rhombohedral Ca$_2$IrRh$_3$ (R$\bar{3}$m) by revTPSS -> density of states within about 0.4 eV of the Fermi level 1.015 states/eV per atom
Ta3WS7Se (Cm), Cl substituting for S (site 2 of 7), 1 in 21 by rVV10 -> density of states within about 0.4 eV of the Fermi level 0.504 states/eV per atom
Ti2V2W3 (R-3m) by r²SCAN -> density of states within about 0.4 eV of the Fermi level 1.262 states/eV per atom
trigonal VWTaC$_3$ (P3m1), Ti incorporated on the vanadium sublattice, 1/4 substitution by HSE06 -> density of states within about 0.4 eV of the Fermi level 0.321 states/eV per atom
hexagonal scandium monosulfide (P6$_3$/mmc) by SOGGA -> density of states within about 0.4 eV of the Fermi level 0.378 states/eV per atom
monoclinic Rh$_8$Pt$_3$ (C2/m), Au incorporated on the Rh sublattice (site 1 of 4), 1/24 substitution by PBEsol -> density of states within about 0.4 eV of the Fermi level 1.500 states/eV per atom
tetragonal LaAuAlGa$_5$ (P4mm) by LDA -> density of states within about 0.4 eV of the Fermi level 0.296 states/eV per atom
tetragonal TiNbMo$_2$Al$_{12}$ (I4/mmm), neutral Nb-on-Al antisite (next to 8 Al and 4 Mo), 32-site supercell by HSE06 -> density of states within about 0.4 eV of the Fermi level 0.274 states/eV per atom
SrCu3 (R-3m) by r²SCAN -> density of states within about 0.4 eV of the Fermi level 0.369 states/eV per atom
monoclinic ZrNbSn$_2$S$_8$ (Pm) by LDA -> density of states within about 0.4 eV of the Fermi level 0.236 states/eV per atom
orthorhombic Mg$_6$Ir (Cmcm) by rev-vdW-DF2 -> density of states within about 0.4 eV of the Fermi level 0.430 states/eV per atom
tetragonal MnRh$_2$In (P4/mmm), neutral In-on-Rh antisite, -1% biaxial strain in the (001) plane, 32-atom supercell by PBEsol -> density of states within about 0.4 eV of the Fermi level 0.547 states/eV per atom, spin polarisation near the Fermi level 42.50 %, net spin moment of the cell 34.52 μB, largest spin moment on one atom 3.624 μB